We ran Boltzmann equation in r²SCAN+rVV10 on Ba3In2P4 [C2/c] and found that its wave-like tunneling fraction of the lattice thermal conductivity at 300 K from the Boltzmann transport equation with r2SCAN is 8.15 %, its ratio of κ_L in the most conductive direction to that in the least conductive at 300 K (Boltzmann transport, r²SCAN) is 1.22, its lowest principal lattice thermal conductivity at 300 K from the phonon Boltzmann equation with r2SCAN force constants is 1.40 W/(m K), its r2SCAN BTE mode-averaged phonon linewidth normalized by frequency at 300 K is 1.92 % and its lattice thermal conductivity (κ_xx + κ_yy + κ_zz)/3 at 300 K (r2SCAN, BTE) is 1.57 W/(m K).

When orthorhombic O5 Y2 Zr1 [Pnma] is calculated with Boltzmann equation in r²SCAN, the wave-like tunneling fraction of the lattice thermal conductivity at 300 K from the Boltzmann transport equation with r2SCAN is 10.00 %, the ratio of κ_L in the most conductive direction to that in the least conductive at 300 K (Boltzmann transport, r²SCAN) is 1.31, the lowest principal lattice thermal conductivity at 300 K from the phonon Boltzmann equation with r2SCAN force constants is 5.85 W/(m K), the mean fractional phonon linewidth ⟨Γ/ω⟩ at T = 300 K from r²SCAN is 1.9 % and the lattice thermal conductivity (κ_xx + κ_yy + κ_zz)/3 at 300 K (r2SCAN, BTE) is 6.76 W/(m K).

We ran Boltzmann equation in r²SCAN+rVV10 on rhombohedral S1 Sb2 Te2 [R-3m] (remark: relaxed again to a volume 9% larger than its try's) and found that its wave-like tunneling fraction of the lattice thermal conductivity at 300 K from the Boltzmann transport equation with r2SCAN is 13.00 %, its ratio of κ_L in the most conductive direction to that in the least conductive at 300 K (Boltzmann transport, r²SCAN) is 3.87, its lowest principal lattice thermal conductivity at 300 K from the phonon Boltzmann equation with r2SCAN force constants is 0.54 W/(m K), its r2SCAN BTE mode-averaged phonon linewidth normalized by frequency at 300 K is 5.00 % and its lattice thermal conductivity (κ_xx + κ_yy + κ_zz)/3 at 300 K (r2SCAN, BTE) is 1.58 W/(m K).

We ran Boltzmann equation in r²SCAN on kesterite-type CZTSe and found that its wave-like tunneling fraction of the lattice thermal conductivity at 300 K from the Boltzmann transport equation with r2SCAN is 1.86 % and its r2SCAN BTE mode-averaged phonon linewidth normalized by frequency at 300 K is 2.54 %.